γ-Si3N4 (Fd-3m) (+0.75% biaxial strain in the (001) plane) was studied in GGA-PBEsol (remark: doubtful), where its hole mass (harmonic mean over directions) equals 0.762 m_e.

Within rVV10, GeBi2Ga2Te7 (P-3m1) is found to have a formation energy of -0.2 eV per atom.

B3As2Sb (Cm) was studied in PBE+D2 (remark: doubtful: it includes the strain energy of another functional's geometry), where its formation energy equals 0.2 eV per atom.

Re2S3Se (P3m1) (on the lattice of W2S3Se) was studied in PBE+D3(BJ), where its net magnetic moment equals 0.0 μB per atom.